Simulation summary

detailed balance with unit sticking on optB88-vdW//rev-vdW-DF2 gives NO(ads) on TiN(100) with N/Ti termination (remark: the same calculation in rev-vdW-DF2 missed its lab check on binding energies) a log10 of the desorption rate constant in s⁻¹ at 200 °C of -3.8, a log10 of the desorption rate constant in s⁻¹ at 300 °C of -0.2 and a log10 of the desorption rate constant in s⁻¹ at 400 °C of 2.3.

r2SCAN+rVV10//rev-vdW-DF2 gives the cyclopentadiene/Mo(110) adsorption system (remark: the same calculation in rev-vdW-DF2 missed its lab check on binding energies) a harmonic-oscillator adsorption free energy at 10 Pa, 200 °C of -1.50 eV, a harmonic-oscillator adsorption free energy at 10 Pa, 300 °C of -1.22 eV and a harmonic-oscillator adsorption free energy at 10 Pa, 400 °C of -0.94 eV.

DFT-PBEsol gives wurtzite AlN with In on 25% of the cation sites, with the dopants filling whole columns along c (stress-free, Al36In12N48 cell) (remark: the same calculation in r2SCAN+rVV10 missed its lab check) a high-frequency relative permittivity ε_∞ perpendicular to c of 5.24 and a high-frequency relative permittivity ε_∞ along c of 5.47.

DFT-HSE06 predicts that the F_O–Vac_O center in sapphire (alumina) (charge 0, spin 1/2, about C1 symmetry, nucleus: Al with 4 O at 1.84 to 1.97 Å and 1 F at 2.07 Å, 2.62 Å from the atom with the most spin) (remark: the isotropic part lacks core polarization) has an isotropic component of the aluminum-27 hyperfine interaction of 712 MHz and a ²⁷Al dipolar hyperfine coupling b (A_∥ = a_iso + 2b) of 24.8 MHz.

r2SCAN+rVV10//rev-vdW-DF2 predicts that SiN(CH3)2 adsorbed on Si-terminated PtSi(011) (axes b < a < c) (remark: the same calculation in rev-vdW-DF2 missed its lab check) has a formation energy referenced to gas-phase CH4, NH3, SiH4 and H2 of 0.76 eV.

r2SCAN+rVV10 gives an O atom (in Cl4HOSi2; bonded to H and Si; donating an H bond to O) of the adsorbed product of the step O-Si(SiCl3)Cl2* + H2O → O-Si(SiCl3)Cl(OH)* + HCl (earlier: Si2Cl6 binds at O-H and loses Cl as HCl; SiCl3 = trichlorosilyl) on amorphous InGaZnO4 with 6.9 OH per nm² (coverage 0.86 per nm²) (remark: one small patch, and a learned potential made the glass; the surface is metastable, as it has a lower form; the product may have lower forms) a d(O–H) of 1.00 angstrom, a d(O–Si) of 1.60 angstrom, a H···O hydrogen-bond length (as donor) of 1.67 angstrom and a height above the topmost non-hydrogen atom of the adsorbate-free surface of 1.4 angstrom.

transition-state theory on rev-vdW-DF2//r2SCAN+rVV10 predicts that the reaction PH3(g) → PH2* + H* (dissociative adsorption) at facing atoms of two dimer rows (bare Si and bare Si) on clean Si(001)-2×1 (2.36 nm² cell) (remark: r2SCAN+rVV10 missed its lab check on barriers; a state with two lone dangling bonds may have a lower, spin-polarized form) has a log k (base 10, s⁻¹) referenced to the adsorbed state, T = 400 °C of 10.8, a log k (base 10, s⁻¹) referenced to the adsorbed state, T = 600 °C of 11.2, a log k (base 10, s⁻¹) referenced to the adsorbed state, T = 800 °C of 11.5 and a log k (base 10, s⁻¹) referenced to the adsorbed state, T = 1000 °C of 11.7.

rev-vdW-DF2 gives Si(nPr)Cl3 adsorbed on Co(0001), with a full layer of H in fcc hollows (coverage 1.19 per nm², intact) (remark: not checked against measurements) an electronic adsorption energy ΔE_ads, exothermic negative of -0.55 eV.

DFT-HSE06 predicts that the F_O–Vac_O center in hafnium oxide (No. 29) (most stable geometry for each charge state) (remark: not checked against measurements) has a ΔE_f (q = +1, E_F = E_VBM) at a hydrostatic volume change ΔV/V_0 = -1.5% of -36 meV, a ΔE_f (q = +1, E_F = E_VBM) at a hydrostatic volume change ΔV/V_0 = +1.5% of 24 meV, an E_form(ε_biax = -2%) − E_form(ε_biax = 0), (001) plane, q = +1, E_F = E_V of -30 meV, an E_form(ε_biax = +2%) − E_form(ε_biax = 0), (001) plane, q = +1, E_F = E_V of -14 meV, a change in defect formation energy at -1% strain under uniaxial stress along [100], charge state +1, Fermi level at the VBM of 12 meV and a change in defect formation energy at +1% strain under uniaxial stress along [100], charge state +1, Fermi level at the VBM of -16 meV.

DFT-r2SCAN gives the point defect Mg_Al in rhodium aluminide (No. 221) a point-defect relaxation volume from a 216-site supercell calculation of 1.8 Å³, a shortest defect–Rh distance of 2.63 angstrom and a QTAIM charge of the Mg defect atom of 1.62 e.

LAK ΔSCF on r2SCAN geometries predicts that an O atom (of a hydroxyl; neighbours In at 2.14 Å (which has 6 O), In at 2.17 Å (6 O); H at 0.968 Å; 0.97 Å from the defect) at interstitial H (charge -1; as a hydroxyl; nearest metals In at 2.7 Å, In at 2.8 Å, In at 2.9 Å, Ga at 2.9 Å and Zn at 3.1 Å) in amorphous In-Ga-Zn oxide (In:Ga:Zn = 3:1:1) (remark: a learned potential made the glass; it may ionize in a larger cell; metals trap two of the electrons, and in HSE06 such forms are almost never as stable as charge +1; includes a lasting rearrangement of the glass; without the cell's charged background, about 0.2 eV higher per unit of positive charge) has an O 1s chemical shift in binding energy, referenced to the average of all O sites in the defect-free film of 1.36 eV.

r2SCAN+rVV10 predicts that Al-doped polar orthorhombic ZrO2 (Pca2₁) with Al on 6.25% of cation sites and charge-compensating vacancies on 1.56% of O sites (epitaxially strained to the (001) plane of the polar phase at -2% biaxial strain, in its own lowest-energy orientation, single Zr30Al2O63 SQS) has an ECN of Al of 5.0, a mean bond length at Al sites of 1.898 angstrom, an ECN of Zr of 6.5, a mean bond length at Zr sites of 2.136 angstrom, an ECN of O of 3.2 and a mean bond length at O sites of 2.118 angstrom.

LC-ωPBE-D3(BJ)/SMD//B3LYP-D4 with no outer waters predicts that the aqueous conversion of [Ru(C7H4O3)(H2O)4]⁺ (octahedral, doublet, ligand bound by 1 carboxyl O and 1 phenolic O) to [Ru(C7H5O3)(OH)(H2O)3]⁺ (octahedral, doublet, ligand bound by 1 carboxyl O and 1 phenolic O, protonated at carboxyl O) (balanced by liquid water; ligand, in any protonation state: salicylate) (remark: not checked against measurements) has a ΔG°(25 °C) of 15.2 kJ/mol.

PBEsol on HSE06 geometries gives the point defect Mg_Zr in baddeleyite (zirconia) (charge -1, spin 1/2, about C1 symmetry, nucleus: Mg with 6 O at 2.02 to 2.23 Å, part of the defect, 2.18 Å from the atom with the most spin) (remark: this charge is never the stable one; the isotropic part lacks core polarization) an A_iso(²⁵Mg) of 2.00 MHz and an axial component b of the ²⁵Mg hyperfine tensor (A_∥ = A_iso + 2b) of -0.17 MHz.

scalar-relativistic PBE0 predicts that the isolated neutral V–Nb diatomic system (lowest electronic state found, classical scattering, repulsive part of the potential, vs. center-of-mass energy) (remark: not checked against measurements) has a diffusion cross section at 100 eV of 3.58 Å², a diffusion cross section at 300 eV of 2.35 Å², a diffusion cross section at 1000 eV of 1.33 Å² and a diffusion cross section at 3000 eV of 0.669 Å².

ωB97M-V//r2SCAN+rVV10 gives WF6 adsorbed on β-Si3N4(0001) with 6.0 F and 6.0 NH per nm² (coverage 0.67 per nm², intact) (remark: not checked against measurements) an electronic adsorption energy ΔE_ads, exothermic negative of -0.36 eV.